DFT results

crystal  symmetry  theory  remark  alloy formation enthalpy from the R3̄m parent compounds In₃S₄ and Ga₃S₄ [meV atom⁻¹]
monoclinic Ga₅InS₈  P2/m  LDA  doubtful: it includes the strain energy of another functional's geometry  12.74